When a slab cut parallel to the (110) plane of calcium tin oxide (CaSnO3) (about 12 Å thick (on the ordered crystal's own axes), with Ba for the outermost Ca) is calculated with PBEsol+D3(BJ) (remark: doubtful: the cells may differ in a second way, such as a distortion that only some of them made, so their differences needn't come from the stated change), the calculated band gap is 1.92 eV.
When the (110) surface of NaPSe3 (C2/m) (12.0 Å film) is calculated with HSE06 hybrid DFT, the calculated band gap is 2.31 eV.
When a (110)-oriented ordered Hg0.5Zn0.5Se surface (I-42d) (10.4 Å film) is calculated with N12-SX, the calculated band gap is 1.76 eV.
We ran DFT-LDA on Sc5Co2 intermetallic (C2/c) and found that its calculated band gap is 0.00 eV.
When scandium oxide (Sc3O) (R-3c) is calculated with DFT (PBEsol), the calculated band gap is 0.00 eV.
When the (001) face of tantalum molybdenum boride (TaMoB) (Cmcm) (4.7 Å film) is calculated with DFT (PBEsol), the calculated band gap is 0.00 eV.
We ran HSE06 hybrid DFT on the (110) surface of IrCo2Al (P4/mmm) (5.5 Å film) and found that its calculated band gap is 0.00 eV.
When AcLaBa2O4I2 (Amm2) is calculated with mBJ, the calculated band gap is 4.62 eV.
When the (110) face of SrMg4 intermetallic (I4/m) (10.2 Å film) is calculated with HISS, the calculated band gap is 0.00 eV.
We ran mBEEF on hafnium zirconium platinum selenide (HfZrPtSe6) (Cm) and found that its calculated band gap is 0.96 eV.
We ran DFT (PBEsol) on ordered LaP0.5As0.5 (R-3m) and found that its calculated band gap is 0.00 eV.
When the (010) face of Ir2Rh3 intermetallic (P2_1/m) (3.8 Å film) is calculated with HISS+SOC, the calculated band gap is 0.00 eV.
When the (100) surface of BaCu2Sb2 (P4/nmm) (9.3 Å film) is calculated with r2SCAN meta-GGA, the calculated band gap is 0.00 eV.
When the (11-20) surface of MgCu2In (P63/mmc) (10.9 Å film) is calculated with HSE06 hybrid DFT, the calculated band gap is 0.00 eV.
We ran MS-B86bl on PbFe2SnO6 (Pmn21) (remark: not the ground state) and found that its calculated band gap is 0.00 eV.
We ran HSE06 hybrid DFT on the (100) face of aluminum tin sulfide (AlSnS2) (I4/mcm) (15.6 Å film) and found that its calculated band gap is 0.00 eV.
We ran vdW-DF on Ir3Rh2 (I4/mmm) and found that its calculated band gap is 0.00 eV.
We ran HSE06 hybrid DFT on the (111) face of ZrCd3 intermetallic (Pm-3m) (7.5 Å film) and found that its calculated band gap is 0.00 eV.
When yttrium neptunium antimonide (Y3NpSb4) (Pm-3m) is calculated with HSE06 hybrid DFT, the calculated band gap is 0.00 eV.
When the (001) surface of LiBaGaP2 (C2/m) (8.3 Å film) is calculated with DFT-LDA, the calculated band gap is 0.70 eV.
We ran DFT (PBEsol) on a (101)-oriented K2SCl4Br2 surface (I4/m) (22.7 Å film) and found that its calculated band gap is 1.78 eV.
When the (110) face of tantalum tungsten silicide (TaWSi4) (P4/mmm) (11.4 Å film) is calculated with DFT (PBEsol), the calculated band gap is 0.00 eV.
In the lab, bulk PbSnS2 (Pnma) shows an optical gap of 1.05 eV. When the (100) face of lead tin sulfide (PbSnS2) (Pmmn) (4.1 Å film) is calculated with vdW-DF-cx, the calculated band gap is 1.45 eV.
We ran HSE06 hybrid DFT on a slab cut parallel to the (110) plane of NbRh2Al intermetallic (about 8 Å thick, with Sn for the outermost Al) and found that its calculated band gap is 0.00 eV.